Formula	Symmetry	System	Method	Result
LaYIr2P2O2	P4mm	S substituting for P (site 1 of 2), 1 in 8	HSE06 hybrid DFT	density of states within about 0.4 eV of the Fermi level 0.134 states/eV per atom
Bi1 Sb1 Sc2	Pbcm	(010) facet, film thickness 7.2 Å	HSE06 hybrid DFT	density of states within about 0.2 eV of the Fermi level 0.065 states/eV per atom